Calculations on HfZr2Ni4Bi4 [I-42m] with r2SCAN yield a Hf–Ni nearest-neighbor distance of 2.59 angstrom, a Zr–Ni nearest-neighbor distance of 2.64 angstrom and a Ni–Bi nearest-neighbor distance of 2.65 angstrom. Calculations on HfTi3C4 [Pm-3m] with r2SCAN yield a perceptual lightness L* of 74, an a* (CIELAB colour) of 0.00, a yellowness (b*) of 1 and a C* (CIELAB color) of 1. With r2SCAN+rVV10, we obtain for Ba2SrLaSe4 [P2/m] a Se 4p-band center vs. E_F (occupied states) of -3.86 eV. With r2SCAN+U, we obtain for Li2MnGeCl6 [R3] an in-plane (ab) hole effective mass of 1.9 m0 and a hole effective mass along c of 2.4 m0. With r2SCAN, we obtain for TaV2Ga [P4/mmm] (remark: With all its spins parallel, the crystal lies 76 meV per spin above this order in r2SCAN, which is far less than in the model. So its spins don't follow the model, and none of these values can be relied on) a magnetic transition temperature from mean-field theory (MFT) of 1290 K, a Θ_CW of -955 K, a total magnon bandwidth W_mag of 496 meV and a largest spin-wave velocity of 140 km s⁻¹. With r2SCAN, we obtain for VNi [Pmma] a V_zz at the V nucleus of -0.99 ×10²¹ V/m², an EFG asymmetry parameter η at the V site of 0.68, a magnitude of C_Q(V) of 1.25 MHz, a V NQR frequency ν_NQR (highest line) of 0.254 MHz, a V_zz at the Ni nucleus of -0.76 ×10²¹ V/m² and an EFG asymmetry parameter η at the Ni site of 0.91. Calculations on HfPd6Ag [P4/mmm] with r2SCAN yield a volume per atom of 15.7 Å³ per atom. With r2SCAN, we obtain for BaYMn4P4 [P4/mmm] a net spin moment of 0.00 μ_B/atom. Calculations on SrRhAgP [P4/nmm] with r2SCAN yield a plasma frequency of 4.16 eV, a Fermi-surface rms average of v_F of 6.36 ×10⁵ m/s, a ρλ of 21.1 ×10⁻¹⁶ Ω m², a minimum unscreened plasma frequency of 2.21 eV, a largest principal plasma frequency of 4.84 eV and a ρλ along the most favorable axis of 16.2 ×10⁻¹⁶ Ω m². With r2SCAN, we obtain for AgCrTiS4 [Cm] a ΔE_f of -1.05 eV/atom. With r2SCAN+U shifted to the HSE06 gap, we obtain for KCaCrF6 [P-31c] a refractive index n (λ → ∞) of 1.41, an ε_∞ of 1.99, a refractive index n (λ = 589 nm) of 1.42, a Δn (long-wavelength limit) of 0.023, a refractive-index anisotropy at 589 nm of 0.023 and an Abbe number of 80. With r2SCAN+rVV10 shifted to the HSE06 gap, we obtain for Ag2MgSiTe4 [I-42m] a refractive index n (λ → ∞) of 2.79, an ε_∞ of 7.76, a refractive index n (λ = 589 nm) of 3.23, a Δn (long-wavelength limit) of 0.121, a refractive-index anisotropy at 589 nm of 0.342 and a threshold energy for direct absorption of 1 per micrometer of 1.51 eV. With r2SCAN, we obtain for Sr2PdHfO6 [P21/c] a splitting of the top two valence bands of 0.00 eV. Calculations on Ti2V [P2_1/m] with r2SCAN yield a ΔE_f of 0.05 eV/atom. Calculations on C5H5Br5 [P2_1/c] with HSE06 yield a calculated minimum direct band gap of 4.90 eV and a calculated band gap in the presence of spin-orbit coupling of 4.81 eV. With r2SCAN+rVV10, we obtain for C2H14N2Nd2O16S4 [P2_1/c] an electron m* (∥ b) of 1.5 m0, an electron mass parallel to the c-axis of 2.1 m0 and an electron effective mass along the a axis of 14 m0. Calculations on DyAsTe [Pnma] with r2SCAN yield a G of 47.3 GPa, an elastic modulus of 116 GPa, a Poisson ratio (ν) of 0.23, a ρ_calc of 8.01 g/cm^3, a bulk modulus (K) of 70.3 GPa and a universal elastic anisotropy (A_U) of 0.24. Calculations on VCrB2 [Amm2] with r2SCAN yield a V 3d orbital occupancy per atom of 3.9, a V 3d-band center vs. E_F (occupied states) of -2.95 eV, a Cr 3d orbital occupancy per atom of 5.2, a Cr 3d-band center vs. E_F (occupied states) of -2.84 eV, a B 2p orbital occupancy per atom of 2.6 and a B 2p-band center vs. E_F (occupied states) of -5.13 eV. With r2SCAN, we obtain for Y3Ni2Ge2 [Immm] a smallest nickel–nickel separation d_min of 2.28 angstrom, a Ni–Ge nearest-neighbor distance of 2.41 angstrom and an Y–Ni nearest-neighbor distance of 2.79 angstrom. With r2SCAN, we obtain for ZrVAs [P2_1/m] a V–As nearest-neighbor distance of 2.50 angstrom and a Zr–As nearest-neighbor distance of 2.75 angstrom. With r2SCAN+rVV10 shifted to the HSE06 gap, we obtain for KZnPuSe3 [Cmcm] a refractive index n (λ → ∞) of 2.28, an ε_∞ of 5.18, a refractive index n (λ = 589 nm) of 2.42, a Δn (long-wavelength limit) of 0.191, a refractive-index anisotropy at 589 nm of 0.308 and a threshold energy for direct absorption of 1 per micrometer of 2.62 eV. Calculations on alpha-potassium tetrabromozincate with r2SCAN+rVV10 yield a calculated minimum direct band gap of 4.27 eV. Calculations on recoil-free γ-ray resonance absorption by antimony-121 in LaSb3O9 [Cmcm] with r2SCAN yield a site-averaged isomer shift δ_IS (rel. to InSb) of 8.41 mm/s. With r2SCAN, we obtain for YFeIn4 [Cmcm] a net spin moment of 0.00 μ_B/atom. Calculations on manganese bromide [R-3m] with r2SCAN+U+rVV10 yield a 11 component of the elastic stiffness tensor in Voigt notation of 60.2 GPa, a 12 component of the elastic stiffness tensor in Voigt notation of 18.9 GPa, a 13 component of the elastic stiffness tensor in Voigt notation of 9.1 GPa, a 33 component of the elastic stiffness tensor in Voigt notation of 25.8 GPa, a 44 component of the elastic stiffness tensor in Voigt notation of 6.1 GPa and a 14 component of the elastic stiffness tensor in Voigt notation of -1.6 GPa. Calculations on Ca3Tl [Fm-3m] with r2SCAN yield a calculated band gap in the presence of spin-orbit coupling of 0.00 eV. With r2SCAN+rVV10, we obtain for In6Ga3Br14 [P3] a net spin moment of 0.00 μ_B/atom. With r2SCAN, we obtain for Sc2NiCu3 [R-3m] an electronic density of states at the Fermi level N(E_F) of 0.65 per eV per atom. Calculations on Hf4CoCu [P4/mmm] with r2SCAN yield a N_5d(E_F) of Hf in states/(eV·Hf atom) of 0.62, a N_3d(E_F) of Co in states/(eV·Co atom) of 0.43 and a N_3d(E_F) of Cu in states/(eV·Cu atom) of 0.072. Calculations on Ta2WSi6 [C222] with r2SCAN yield a perceptual lightness L* of 77, an a* (CIELAB colour) of 0.00, a yellowness (b*) of -2 and a C* (CIELAB color) of 2. With r2SCAN+rVV10, we obtain for Ra(H2PO2)2 [Ccce] an electron band mass of 0.65 m0. Calculations on Ba3SrS4 [P4/mmm] with r2SCAN+rVV10 yield a ⟨q_Bader⟩(Ba) of 1.45 e, a ⟨q_Bader⟩(Sr) of 1.55 e and a ⟨q_Bader⟩(S) of -1.48 e.